First-principles data

In the lab, MnTi4(PO4)6 (R-3) shows a density of 3.083 g/cm³ (single crystal, calculated from X-ray cell, X-ray diffraction). r2SCAN predicts that rhombohedral MnTi4(PO4)6 (R-3, No. 148) has a density of 3.05 g/cm³, a decomposition energy (negative if stable) of -12 meV/atom and a cohesion energy of 5.89 eV atom⁻¹. r2SCAN predicts that La2Be2O5 (C2/c) has an electronic dielectric permittivity ε_el (r2SCAN meta-GGA) of 4.23. HSE06 gives trigonal MgSi7C7 (P3m1, No. 156) an E_form of -0.2 eV atom⁻¹. r2SCAN+rVV10 gives InSbS (Pbam) a total magnetic moment per atom of 0.0 μB/atom. r2SCAN predicts that orthorhombic iron cobalt aluminum silicide (Fe3Co3Al4Si2) (Imm2, No. 44) (spin-orbit: if heavy) has a lowest principal value of ρ_e-ph at 300 K from r2SCAN with any correction for spin-orbit interaction of 2.57 μΩ cm, a maximum-to-minimum directional resistivity ratio from r2SCAN with any spin-orbit coupling correction of 1.04, a r2SCAN Ziman electron-phonon resistivity at 77 K, SOC-corrected where applicable of 0.15 μΩ cm, a (1/ρ)(dρ/dT) of the phonon-limited resistivity at 300 K in r2SCAN with any SOC correction of 0.452 % per K, an electron transport relaxation time τ_tr at 300 K (Drude model, r2SCAN, incl. any SOC correction) of 111.3 fs and a plasma energy ħω_p calculated with r2SCAN, including any SOC shift of 4.10 eV. r2SCAN+rVV10 gives Ca5AsS4 (I4/m) a density of 2.84 g/cm³, a decomposition energy (negative if stable) of 127 meV/atom, a cohesion energy of 4.76 eV atom⁻¹ and a DOS at the Fermi level of 0.43 per eV per atom. r2SCAN gives rhombohedral ZnSi2C2 (R-3m, No. 166) an E_form of 0.1 eV atom⁻¹. r2SCAN+rVV10 gives a (101) slab of tetragonal sodium lithium telluride (NaLiTe) (P4/nmm, No. 129) an ionization potential (IP) of 4.4 eV.